* SiO2(101) surface (α-cristobalite) bearing 4.9 OH/nm² as single silanols, reaction O-SiH2(NEt2)* + O3 → O-SiH2(NEtCHMe-OOOH)* (oxidant's insertion; following O-H* + SiH2(NEt2)2 → O-SiH2(NEt2)* + HNEt2; the grafted Si is bonded to one O of the surface), 1.63 nm² supercell: r2SCAN+rVV10 (remark: other bonds change too) zero-point contribution to the activation energy from an intermediate -0.05 eV, ZPE correction to the apparent activation barrier, measured from the separated reactants -0.04 eV, zero-point vibrational contribution to the energy of reaction, with the separated reactants as the zero of energy and the product as the final state 0.10 eV
* clean GaAs(110), strained by −1.5% in its plane, reaction AsH3(g) → AsH2* + H* (dissociative adsorption; AsH2 goes to the Ga atom and H to the As atom) at two bonded surface atoms (bare Ga and bare As), 1.31 nm² cell: r2SCAN+rVV10 zero-point energy correction to the activation energy from the adsorbed state -0.10 eV, ZPE correction to the apparent activation barrier, measured from the separated reactants -0.04 eV, zero-point energy correction to the adsorption energy before reaction 0.06 eV, zero-point vibrational contribution to the energy of reaction, with the separated reactants as the zero of energy and the product as the final state 0.02 eV
* Si0.5Ge0.5(100)-(2×1):H surface (one H per dimer atom), reaction Si-H* + AlCl3 → Si-AlCl2* + HCl (ligand exchange on a hydrogen-ended surface), 1.22 nm² supercell: r2SCAN+rVV10 (remark: one random arrangement of the alloy) zero-point energy correction to the activation energy from the adsorbed state -0.09 eV, ZPE correction to the apparent activation barrier, measured from the separated reactants -0.07 eV, zero-point energy correction to the adsorption energy before reaction 0.02 eV, zero-point vibrational energy (ZPVE) correction to the reaction energy between separated reactants and separated products -0.04 eV